Crystal & Case & Functional & Remark & Result \\
\hline
Os-doped 2H-MoTe$_{2}$ (P63/mmc) with 4.17% of Mo sites substituted (5.4×10²⁰ cm⁻³) & bulk layered material, dopants in the neutral charge state, periodically repeated, pristine-host r2SCAN+rVV10 cell, C2v (mm2) point symmetry at the dopant site, without SOC & HSE06 on r²SCAN+rVV10 geometries & not checked against measurements & energy of the conduction valley at K relative to the band edge (undoped host) 0.176 eV; change on doping in the energy of the conduction valley at K relative to the band edge -0.026 eV; depth of the valence valley at K below the valence band edge (undoped host) 0.052 eV; change on doping in the depth of the valence valley at K below the valence band edge -0.001 eV \\
2H-MoS2 (P63/mmc) with Hf on 4.17% of the Mo sites (7.7×10²⁰ cm⁻³) & bulk layered crystal, periodic array of neutral dopants, at the undoped r2SCAN+rVV10 lattice, no spin-orbit coupling & HSE06 on r²SCAN+rVV10 geometries & not checked against measurements & energy of the conduction valley at K relative to the band edge (undoped host) 0.001 eV; change on doping in the energy of the conduction valley at K relative to the band edge 0.030 eV \\